optB88-vdW on rev-vdW-DF2 geometries predicts that an ordered monolayer of the phosphonic acid C6H7O3P (R-PO(OH)2 → RPO3H* + H*, R = phenyl, H* on a surface anion) on ZrO2(001) (monoclinic, clean surface) (remark: not checked against measurements; the surface may rebuild to a lower form; a small difference, which magnifies errors; at one density or more, includes a rearrangement of the surface; at one density or more, protons moved, so the layer isn't quite the equation's product) has a ΔE_rxn per additional molecule for a coverage change from 2.48 to 3.73 nm⁻² (exothermic if negative) of -3.2 eV.

DD-PBE0 on HSE06 geometries gives a W dopant on a Hf site adjacent to a Ca dopant on a Hf site (WHf–CaHf) in m-hafnia (charge -2, spin 1, about C1 symmetry, nucleus: Hf with 7 O at 1.97 to 2.30 Å, 3.39 Å from the atom with the most spin) (remark: hardly checked against measurements for such a metal; the isotropic part lacks core polarization) a ¹⁷⁷Hf Fermi contact hyperfine interaction of 4.17 MHz and an axial part (A∥ − A_iso)/2 of the ¹⁷⁷Hf hyperfine tensor of 0.48 MHz.

HSE06 at r²SCAN's lattice gives interstitial H adjacent to interstitial H (H_{i}–H_{i}) in hexagonal lanthana (P-3m1, trigonal) (charge 0, C2h symmetry, local vibrational mode: the highest of 4, mainly a stretch of H-H) an ω_harm of 4258 cm-1.

optB88-vdW//rev-vdW-DF2 predicts that CH3OH(ad) → CH2OH(ad) + H(ad) on EtCp/Mo(110) (EtCp precoverage 2.3 × 10¹⁴ cm⁻²) (surface cell area 1.75 nm²) (remark: the same calculation in rev-vdW-DF2 missed its lab check on clean surfaces' barriers) has an activation barrier relative to the adsorbed reactant of 0.81 eV and a reverse barrier referenced to the products adsorbed separately of 1.27 eV.

HISS predicts that the N-decorated V_O near the interface of SiO2 on the polar faces of 4H-polytype SiC (depth 0.9 Å from interface 1 into amorphous SiO2, 4H-SiC Si face (0001)) (remark: one site in one model; shallow levels aren't counted; its rebonding leaves an atom further out short of a bond) has a favoured charge state with the Fermi energy at the 4H-SiC VBM of 1 e and a thermodynamically stable charge state with the Fermi level at the 4H-SiC CBM of -1 e.

HSE06 ΔSCF on r²SCAN geometries predicts that a Ga atom (with a share of the trapped electrons; neighbours O at 1.91, 1.94 and 1.94 Å; nearest metal Ga at 2.44 Å; 1.54 Å from the defect) at an O vacancy holding one H (charge -1; as H on metal; the missing O was bonded to 2 Ga and 1 Zn; nearest metals Ga at 1.5 Å, Ga at 1.7 Å, Zn at 2.1 Å, Zn at 3.2 Å and Zn at 3.4 Å) in amorphous In-Ga-Zn-O (In:Ga:Zn = 1:1:2) (remark: not checked against measurements; a learned potential made the glass; metals trap two of the electrons, and in HSE06 such forms are almost never as stable as charge +1; without the cell's charged background, about 0.2 eV higher per unit of positive charge) has a Ga 2p core-level binding energy shift relative to the Ga average in the defect-free film of -0.54 eV.

TASK gives a single oxygen vacancy flanked by 2 N that substitute for 2 O, near the interface of amorphous HfO2 on amorphous InGa3Zn2O8 (0.7 angstroms inside the InGa3Zn2O8 (amorphous) from interface 1) (remark: one site in one model; a metastable level in HSE06; the glass itself may hold the carrier; involves a charge at which two N have bonded as N2 or its anion; the defect moves or rebonds away from this site; includes a wider rearrangement of the stack; the same calculation in HSE06 missed its lab check) a thermodynamic transition level ε(+5/+4) relative to the valence band maximum of amorphous InGa3Zn2O8 of 2.15 eV and a thermodynamic transition level ε(+4/+3) relative to the valence band maximum of amorphous InGa3Zn2O8 of 1.73 eV.

TASK predicts that Al on Si's site near the interface of SiO2 on the polar faces of Al0.25Ga0.75N (5.9 Å into the amorphous SiO2 from interface 1, the metal face, (0001), of Al0.25Ga0.75N against SiO2, at a site bonded to 4 O) (remark: one site in one model; one charge is only metastable; involves a charge at which the stack's own anions bond to each other; the same calculation in HSE06 missed its lab check) has a thermodynamic charge-state transition energy (+1/0) from the valence band top of Al0.25Ga0.75N of -1.08 eV.